Computed values

1. ruthenium dinitride (RuN$_{2}$) in Pnnm, +1.5% uniaxial strain along [001]: DFT-PBEsol volume per atom 8.9 Å^3/atom